compound, system, method, remark, Al 2p chemical shift from the average binding energy in the bulk-like region of the amorphous Al2O3 [eV]
Al2O3 on In0.5Ga0.5As(110), Al atom (bonded to 3 O at 1.70 to 1.86 Å and 1 As at 2.45 Å; 1.3 Å into the amorphous Al2O3 from the interface) in a stack, HSE06 ΔSCF, atoms' shifts narrowly missed their lab check; one small model of the interface; the alloy is an ordered stand-in; the frozen core made Al's shifts 12% off in test molecules, -1.45